First-principles data

transition-state theory on rev-vdW-DF2//r2SCAN+rVV10 run on amorphous HfO2 with 6.7 OH/nm², reaction [C6H5N]H* + Hf(NEtMe)4 → [C6H5N]Hf(NEtMe)3* + HNEtMe (Hf(NEtMe)4 = tetrakis(ethylmethylamido)hafnium) at a full inhibitor layer of aniline (bound by aniline + OH* → C6H6N* + H2O; 4.2 per nm²), less one molecule per cell,, cell footprint 1.19 nm², gas pressure set to 10 Pa (remark: not checked against measurements; crowded by its periodic images; one patch of a glass that a learned potential made; with estimated vibrations) finished: log10 of the site-normalized net reaction rate in s⁻¹ at 150 °C, with competing channels neglected = -8.3, log10 of the site-normalized net reaction rate in s⁻¹ at 250 °C, with competing channels neglected = -7.5, log10 of the site-normalized net reaction rate in s⁻¹ at 350 °C, with competing channels neglected = -6.9
transition-state theory on r2SCAN+rVV10 run on amorphous WO3 with 4.1 OH/nm² (model of the native oxide on W), reaction MoO2Br2 → MoO2Br* + Br*, cell footprint 1.46 nm², gas pressure set to 10 Pa (remark: this method missed its lab check on sticking probabilities; a lower path may exist; a structure isn't fully relaxed; one patch of a glass that a learned potential made; the product can fall back, so it assumes a further step that takes 1 s; the saddle may be that of another motion; with estimated vibrations) finished: log10 of the site-normalized net reaction rate in s⁻¹ at 150 °C, with competing channels neglected = -6.9, log10 of the site-normalized net reaction rate in s⁻¹ at 250 °C, with competing channels neglected = -8.4, log10 of the site-normalized net reaction rate in s⁻¹ at 350 °C, with competing channels neglected = -9.3, log10 of the site-normalized net reaction rate in s⁻¹ at 450 °C, with competing channels neglected = -10.0
transition-state theory on rev-vdW-DF2//r2SCAN+rVV10 run on clean TiN (100) facet, reaction [C5HF6O2]* + Ru(tmm)(CO)3 → [C5HF6O2]Ru(tmm)(CO)2* + CO (Ru(tmm)(CO)3 = tricarbonyl(trimethylenemethane)ruthenium) at a full inhibitor layer of hexafluoroacetylacetone (enol) (bound by Hhfac → C5HO2F6* + ½ H2; 2.8 per nm²), less one molecule per cell,, cell footprint 1.78 nm², gas pressure set to 10 Pa (remark: not checked against measurements; a structure isn't fully relaxed; from a constrained structure, not a true saddle; its electronic state is in doubt; the final products' energy is unknown; with estimated vibrations) finished: log10 of the site-normalized net reaction rate in s⁻¹ at 150 °C, with competing channels neglected = -37.9, log10 of the site-normalized net reaction rate in s⁻¹ at 250 °C, with competing channels neglected = -31.1, log10 of the site-normalized net reaction rate in s⁻¹ at 350 °C, with competing channels neglected = -26.5
transition-state theory on HSE06-D3(BJ)//r2SCAN+rVV10 run on a-Si3N4 slab terminated by NH2 (4.3 nm⁻²) and NH (4.3 nm⁻²), reaction CHO2* + H* → H2 + CO2* at a full inhibitor layer of HCOOH (bound by HCOOH + NH2* → CHO2* + NH3; 4.3 per nm²), cell footprint 1.16 nm² (remark: r2SCAN+rVV10 missed its lab check on layers' densities and losses; its edge-sharing tetrahedra may be unusually reactive; one patch of a glass that a learned potential made; the loss may only thin the layer; the slab has a lower form) finished: log10 of the site-normalized net reaction rate in s⁻¹ at 150 °C, with competing channels neglected = -29.8, log10 of the site-normalized net reaction rate in s⁻¹ at 250 °C, with competing channels neglected = -21.5, log10 of the site-normalized net reaction rate in s⁻¹ at 350 °C, with competing channels neglected = -15.9, log10 of the site-normalized net reaction rate in s⁻¹ at 450 °C, with competing channels neglected = -11.8